Simulation summary

crystal  symmetry  system  functional  result
Mg₃BN₃ (magnesium boronitride)  P4/mmm, tetragonal  Be substituting for B (BeB), defect formation energy minimized over growth conditions  r2SCAN with HSE06 band edges  formation energy at the VBM for charge state 0 1.17 eV; formation energy at the VBM for charge state -1 1.23 eV
AuLaBaTeSe₂  Cmcm, orthorhombic  Sr substituting for Au (SrAu), defect formation energy minimized over growth conditions  r2SCAN+rVV10 with HSE06 band edges  formation energy at the VBM for charge state +1 2.40 eV; formation energy at the VBM for charge state 0 4.13 eV